First-principles data

* TaNi₂Al (Fm3̄m), on the lattice of HfNi2Al: optB88-vdW mean density of states in a window of roughly ±0.2 eV centred on E_F 0.618 states/eV per atom, average Fermi velocity 3.434 10⁵ m/s, largest local magnetic moment (spin contribution) 0.000 μ_B
* Cu₂In₂SnSb (P4̄m2): HSE06 mean density of states in a window of roughly ±0.2 eV centred on E_F 0.334 states/eV per atom
* SrPt₂Hg₃ (P6/mmm), +1.12% shear strain between [0001] and [11-20]: PBEsol mean density of states in a window of roughly ±0.2 eV centred on E_F 0.408 states/eV per atom, strain energy 0.328 meV/atom, shear stress 0.422 GPa
* CaRhCu4 (F-43m): vdW-DF2 mean density of states in a window of roughly ±0.2 eV centred on E_F 0.390 states/eV per atom